Calculated properties

Experimentally, MnAl2O4 (Fd-3m) has a = 8.258 Å (galaxite, spinel, 298 K, X-ray diffraction) and a density of 4.04 g/cm³ (spinel, X-ray density). Calculations on manganese aluminum oxide spinel [Fd-3m] with DFT-PBEsol yield a lattice constant a of 8.180 Å, a calculated density of 4.196 g/cm3 and an average nearest-neighbor distance of 1.935 Å.